Calculated properties

compound, system, functional, remark, result
"MoO₂F₂ + Si₂H₆ → MoO₂(SiH₃)F + SiH₃F (silylation, gas phase)", -, PBE0-D3(BJ)//ωB97X-D3(BJ), not checked against measurements, enthalpic barrier at 298 K from infinitely separated reactants along the singlet reaction path 118.1 kJ mol⁻¹
gas-phase reaction TeH(OEt) → Te + EtOH, -, PBE0-D3(BJ), not checked against measurements; the products need a change of spin, "ΔH^‡(298 K), single step 151.9 kJ mol⁻¹; entropy of activation at 298 K and 1 bar (one step) -8 J/(mol K)"
the gas-phase reaction RuCp2 + Si(CH3)(OSiH3)3 → Ru(CH3)Cp + Si(OSiH3)3(cyclo[CHCHCHCHCH]), second reactant: a molecular model of a methyl; surface modeled: a low-k organosilicate, PW6B95-D3(BJ)//ωB97X-D3(BJ), "not checked against measurements; the saddle lies below the separated products; another of the model's groups binds in the highest saddle, which may lie too low; part of the path wasn't followed, so the barrier may be higher", enthalpic barrier at 298 K from infinitely separated reactants along the singlet reaction path 326.3 kJ mol⁻¹
gas-phase reaction CH3C(CH3)C(CH3)CH3 → dmbd + H2, "dmbd: 2,3-dimethylbutadiene", ωB97M-V//PBE0-D3(BJ), this method missed its lab check on main-group barriers, ΔH‡_298 (single step) 262.2 kJ mol⁻¹
gas-phase reaction SiH3OCH(CH3)2 → CH3CHCH2 + SiH3OH, -, ωB97M-V//PBE0-D3(BJ), this method missed its lab check on main-group barriers, ΔH‡_298 (single step) 247.8 kJ mol⁻¹
gas-phase proton-transfer reaction Al(CH₃)₂Cl + HCl → Al(CH₃)Cl₂ + CH₄, -, PW6B95-D3(BJ)//ωB97X-D3(BJ), the same calculation in ωB97M-V missed its lab check on activation energies, enthalpic barrier at 298 K from infinitely separated reactants along the singlet reaction path 2.5 kJ mol⁻¹
gas-phase reaction SiHCl3 + HF → SiHFCl2 + HCl, -, ωB97M(2)//PBE0-D3(BJ), not checked against measurements; the barrier from the reactants' complex may be much higher, one-step barrier height in enthalpy at 298 K with respect to the free reactants 114.8 kJ mol⁻¹
gas-phase reaction AlH2(OiPr) → AlH2(OH) + propene, -, PBE0-D3(BJ), not checked against measurements, "ΔH^‡(298 K), single step 253.6 kJ mol⁻¹; entropy of activation at 298 K and 1 bar (one step) 11 J/(mol K)"
bimolecular gas-phase exchange Co(CH₂CHCH₂)(CO)₃ + SiH₂Cl₂ → CoCl(CO)₃ + SiH₂ClCH₂CHCH₂, -, PBE0-D3(BJ)//ωB97X-D3(BJ), not checked against measurements, "enthalpy of activation at 298 K (triplet pathway, from separated reactants) 114.8 kJ mol⁻¹"
the gas-phase silylation Hf(CH3O)4 + SiH4 → Hf(CH3O)3(SiH3) + CH3OH, -, PBE0-D3(BJ)//ωB97X-D3(BJ), not checked against measurements; the saddle lies below the separated products, enthalpic barrier at 298 K from infinitely separated reactants along the singlet reaction path 130.3 kJ mol⁻¹
the gas-phase oxidative addition MoCp2 + H2 → MoH2Cp2, -, PW6B95-D3(BJ)//ωB97X-D3(BJ), the same calculation in ωB97M-V missed its lab check on activation energies, "enthalpy of activation at 298 K (triplet pathway, from separated reactants) 80.4 kJ mol⁻¹"
the gas-phase reaction CH3C(O)OH + Si(NH2)4 → NH3 + Si(NH2)3(OC(O)(CH3)), second reactant: a molecular model of an amino group; surface modeled: silicon nitride, PW6B95-D3(BJ)//ωB97X-D3(BJ), not checked against measurements, enthalpic barrier at 298 K from infinitely separated reactants along the singlet reaction path -16.3 kJ mol⁻¹
gas-phase reaction Ta(iBu)F4 → TaHF4 + Me2C=CH2, -, PBE0-D3(BJ), not checked against measurements; the saddle lies below the separated products, "ΔH^‡(298 K), single step 116.3 kJ mol⁻¹; entropy of activation at 298 K and 1 bar (one step) -20 J/(mol K)"
gas-phase reaction Si(OCH3)3(CH2CH2CH3) + cyclo[OSiH2OSiH2OSiH2OSiH2] → Si(OCH3)2(CH2CH2CH3)(OSiH2OSiH2OSiH2OSiH2OCH3), second reactant: a molecular model of a siloxane ring of four Si; surface modeled: silica, r2SCAN-D4//ωB97X-D3(BJ), not checked against measurements, enthalpic barrier at 298 K from infinitely separated reactants along the singlet reaction path 77.1 kJ mol⁻¹
gas-phase reaction Ag(NEt2) → AgH + EtN=CHMe, -, r2SCAN-D4//PBE0-D3(BJ), not checked against measurements, "ΔH^‡(298 K), single step 150.2 kJ mol⁻¹"
the gas-phase reaction MoBr5 + NH3 → MoBr4(NH2) + HBr, -, ωB97M(2)//PBE0-D3(BJ), not checked against measurements; the barrier from the reactants' complex may be much higher, one-step barrier height in enthalpy at 298 K with respect to the free reactants 42.4 kJ mol⁻¹
the gas-phase addition Nb((CH3)3CN)(N(CH3)2)3 + NH3 → Nb((CH3)3CNH)(N(CH3)2)3(NH2), -, r2SCAN-D4//ωB97X-D3(BJ), not checked against measurements, enthalpic barrier at 298 K from infinitely separated reactants along the singlet reaction path 58.2 kJ mol⁻¹
gas-phase reaction Sb(OiPr)3 + NH3 → Sb(NH2)(OiPr)2 + iPrOH, -, PBE0-D3(BJ), not checked against measurements; the barrier from the reactants' complex may be much higher, "one-step barrier height in enthalpy at 298 K with respect to the free reactants 45.5 kJ mol⁻¹; ΔS^‡ of the elementary step at 298 K and 1 bar, vs. separated reactants -156 J/(mol K)"
the gas-phase reaction GaCl2(OtBu) → GaCl2(OH) + Me2C=CH2, -, ωB97M-V//PBE0-D3(BJ), not checked against measurements, "ΔH^‡(298 K), single step 226.0 kJ mol⁻¹; Δ‡G (one step, 298 K, 1 bar) 220 kJ mol⁻¹; Δ‡G (one step, 500 K, 1 bar) 217 kJ mol⁻¹; Δ‡G (one step, 700 K, 1 bar) 213 kJ mol⁻¹"
gas-phase reaction AlI3 + H2S → AlI2(SH) + HI, -, ωB97M(2)//PBE0-D3(BJ), not checked against measurements; the saddle lies below the separated products; the barrier from the reactants' complex may be much higher, one-step barrier height in enthalpy at 298 K with respect to the free reactants 22.7 kJ mol⁻¹
gas-phase reaction Si(CH3)3(N(CH3)2) + SiCl(OSiH3)3 → SiCl(CH3)3 + Si(OSiH3)3(N(CH3)2), second reactant: a molecular model of a chloride; surface modeled: silica, PW6B95-D3(BJ)//ωB97X-D3(BJ), "not checked against measurements; part of the path wasn't followed, so the barrier may be higher", enthalpic barrier at 298 K from infinitely separated reactants along the singlet reaction path 77.2 kJ mol⁻¹
gas-phase reaction Rh(acac)3 + NH3 → Rh(NH2)(acac)2 + Hacac, acac: acetylacetonato, ωB97M-V//PBE0-D3(BJ), not checked against measurements; the saddle lies below the separated products; a lower saddle may have been missed; the barrier from the reactants' complex may be much higher, "one-step barrier height in enthalpy at 298 K with respect to the free reactants 103.1 kJ mol⁻¹; ΔG‡ (298 K, 1 bar), one step, relative to separated reactants 144 kJ mol⁻¹; ΔG‡ (500 K, 1 bar), one step, relative to separated reactants 172 kJ mol⁻¹; ΔG‡ (700 K, 1 bar), one step, relative to separated reactants 199 kJ mol⁻¹"
gas-phase protolysis Ru(dmpd)2 + HCOOH → Ru(HCOO)(dmpd) + Hdmpd, "Hdmpd: 2,4-dimethyl-1,3-pentadiene, dmpd: 2,4-dimethylpentadienyl", r2SCAN-D4//ωB97X-D3(BJ), "the same calculation in ωB97M-V missed its lab check on activation energies; the saddle lies below the separated products; part of the path wasn't followed, so the barrier may be higher", enthalpic barrier at 298 K from infinitely separated reactants along the singlet reaction path 15.9 kJ mol⁻¹
gas-phase reaction SnF4 + NH3 → SnF3(NH2) + HF, -, PBE0-D3(BJ), not checked against measurements; the saddle lies below the separated products; the reactants first form a complex; the barrier from the reactants' complex may be much higher, "one-step barrier height in enthalpy at 298 K with respect to the free reactants -13.0 kJ mol⁻¹; ΔS^‡ of the elementary step at 298 K and 1 bar, vs. separated reactants -139 J/(mol K)"